Computed values

Q: What does r2SCAN give for an interstitial iron atom in Al₇BN₈ [Cm] (alloy with ordered site occupancies)?
A: The d_min(Fe–N), q = +3 is 1.88 Å, the d_min(Fe–N), q = +2 is 1.84 Å, the d_min(Fe–N), q = +1 is 1.85 Å, the d_min(Fe–B), q = 0 is 1.68 Å and the d_min(Fe–B), q = -2 is 1.72 Å.